{"formula": "PbRuO4", "sg": "Cmmm, #65", "case": "under an applied pressure of 12 GPa", "xc": "DFT (PBE)", "volume [Å³ per atom]": 12.0}
{"formula": "Ga5P3As2", "sg": "I-4m2", "xc": "PET-MAD-S 1.6 (machine-learned potential)", "volume [Å³ per atom]": 21.2}
{"formula": "2H-TaS2", "sg": "P6_3/mmc, #194", "case": "under an applied pressure of 6 GPa", "xc": "optB88-vdW", "density of states within about 0.2 eV of the Fermi level [states/eV per atom]": 0.761}
{"formula": "MgGeO2", "sg": "P4mm", "xc": "rev-vdW-DF2", "density [g/cm³]": 3.406, "mean distance to the nearest neighbour [Å]": 1.999, "lattice constant a [Å]": 3.773, "mean distance from the Ge site to its 4 nearest neighbours [Å]": 2.100}